La₂Cu₂O₅ (space group No. 55), (100) face, 8.1 Å thin film by HSE03 → calculated band gap Eg 0.00 eV